crystal & symmetry & case & theory & result \\
\hline
TiCoAl$_5$ & P4/mmm, no. 123 & - & OFR2 & volume 14.9 Å³/atom \\
AlTaO$_4$ (aluminum orthotantalate) & F$\bar{4}$3m, no. 216 & - & HSE & theoretical band gap 6.45 eV \\
Zr$_3$NbN$_4$ & Pmm2, no. 25 & - & r²SCAN & density of states within about 0.2 eV of the Fermi level 0.375 states/eV per atom \\
Au4GeBi2S & I-42m & on the lattice of In4GeBi2S & r²SCAN & density of states within about 0.2 eV of the Fermi level 0.683 states/eV per atom \\